Simulation summary

[rev-vdW-DF2 on r²SCAN+rVV10 geometries] OSG network (SiCOH) of composition Si22C22O33H66 with as many CH3 groups as silicon atoms, reaction Si-O + H2S → Si-SH + H-O of one molecule with one Si-O bond, for one reaction site picked to give a low-energy product, where O joining 2 Si at 128° is displaced from Si bonded to 3 O and 1 C, breaking a 1.65 Å bond (remark: not checked against measurements; the glass is a bond-switching model): energy of the molecule beside the bond before it reacts (relative to the free gas and the empty glass) = -0.17 eV
[r²SCAN on r²SCAN+rVV10 geometries] borophosphosilicate glass (Si28B6P4O75, B:P:Si = 3:2:14), reaction P-O + CH3OH → P-OCH3 + H-O of one molecule with one P-O bond, one representative bond, r = 1.59 Å, attacked atom P (neighbors O ×4), leaving atom O (neighbors P ×1, Si ×1, bond angle 129°) (remark: not checked against measurements; the glass is a bond-switching model): energy of the molecule beside the bond before it reacts (relative to the free gas and the empty glass) = 0.43 eV
[rev-vdW-DF2 on r²SCAN+rVV10 geometries] hydrogenated amorphous carbon with 36 atomic percent hydrogen (simulated as C96H54), reaction C=C + HBr → C(Br)-CH of one molecule with one C=C bond, at one 1.37 Å bond picked for a low product, with the attacked C bonded to 1 H and 2 C, and the double bond's other C to 3 C at angles of 108° and 127° to the bond (remark: not checked against measurements; the glass is a bond-switching model; other bonds change too; the molecule is no longer intact at the start): energy of the molecule beside the bond before it reacts (relative to the free gas and the empty glass) = -1.47 eV
[r²SCAN on r²SCAN+rVV10 geometries] hydrogenated amorphous silicon carbide (SiC:H) with 42% H (modelled as Si40C44H60), reaction Si-Si + H2S → Si-SH + H-Si of one molecule with one Si-Si bond, at one 2.39 Å bond picked for a low product, with the attacked Si bonded to 2 C and 2 Si, and the leaving Si to 1 H, 2 C and 1 Si at angles of 98°, 116° and 116° to the bond (remark: not checked against measurements; the glass is a bond-switching model): energy of the molecule beside the bond before it reacts (relative to the free gas and the empty glass) = 0.65 eV